Calculated properties

C4H8AgN3S (space group P2_1/m, #11) / HSE06 hybrid DFT / calculated least direct gap: 4.77 eV / calculated band gap with spin-orbit coupling: 4.71 eV
SmTmS3 (space group Pnma) / HSE06 hybrid DFT (remark: 4f levels left out) / calculated least direct gap: 1.49 eV
Na3Li2IrO6 (space group C2/m, #12) / HSE06 hybrid DFT / calculated least direct gap: 0.58 eV
FeBO3 (space group P63/mmc) / HSE06 hybrid DFT / calculated least direct gap: 2.96 eV
CsPbRhCl6 (space group P312, #149) / r2SCAN+rVV10 / calculated least direct gap: 1.91 eV / calculated band gap with spin-orbit coupling: 1.82 eV
Y3ScS6 (space group Pnnm, #58) / HSE06 hybrid DFT / calculated least direct gap: 1.38 eV / calculated band gap with spin-orbit coupling: 1.37 eV
TlHP2O7 (space group P2_1/c, #14) / HSE06 hybrid DFT / calculated least direct gap: 3.82 eV / calculated band gap with spin-orbit coupling: 3.80 eV / calculated least direct gap with spin-orbit coupling: 3.82 eV
TbWB4 (space group Pbam, #55) / GW (G0W0 from HSE06) (remark: 4f levels left out) / calculated least direct gap: 0.57 eV / quasiparticle weight at valence top: 0.78 / quasiparticle weight at conduction bottom: 0.79